When a Ga atom (with a share of the trapped electrons; neighbours O at 1.84, 1.93 and 2.00 Å; nearest metal Zn at 2.55 Å; 1.54 Å from the defect) at an O vacancy (charge 0; the missing O was bonded to 2 Ga and 2 Zn; nearest metals Ga at 1.5 Å, Zn at 1.8 Å, Zn at 1.9 Å, Ga at 2.4 Å and Zn at 3.5 Å) in a-InGaZnO₄ model prepared by cooling at 3 K/ps is calculated with HSE06 on r2SCAN geometries (remark: such values missed their lab check; a learned potential made the glass), the ⁷¹Ga quadrupolar coupling constant C_Q is -19.1 MHz and the quadrupolar asymmetry is 0.78.